First-principles data

BaSrCa2Pt (No. 123); DFT-r2SCAN; Ba 5d PDOS at EF (states/eV/Ba atom) 1.04; Sr 4d PDOS at EF (states/eV/Sr atom) 0.56; Ca 3d PDOS at EF (states/eV/Ca atom) 0.36; Pt 5d PDOS at EF (states/eV/Pt atom) 0.070
Sr2MnPt3Sb4 (No. 115); DFT-r2SCAN; Sr 4d PDOS at EF (states/eV/Sr atom) 0.18; Mn 3d PDOS at EF (states/eV/Mn atom) 0.37; Pt 5d PDOS at EF (states/eV/Pt atom) 0.25; Sb 5s PDOS at EF (states/eV/Sb atom) 0.034; Sb 5p PDOS at EF (states/eV/Sb atom) 0.30
Pt15CuZn4 (No. 123); DFT-r2SCAN; Pt 5d PDOS at EF (states/eV/Pt atom) 0.85; Cu 3d PDOS at EF (states/eV/Cu atom) 0.27; Zn 3d PDOS at EF (states/eV/Zn atom) 0.017
TlNiPu2S4 (No. 63); DFT-r2SCAN; Tl 6s PDOS at EF (states/eV/Tl atom) 0.002; Tl 6p PDOS at EF (states/eV/Tl atom) 0.032; Ni 3d PDOS at EF (states/eV/Ni atom) 0.90; Pu 6d PDOS at EF (states/eV/Pu atom) 0.11; Pu 5f PDOS at EF (states/eV/Pu atom) 0.61; S 3p PDOS at EF (states/eV/S atom) 0.066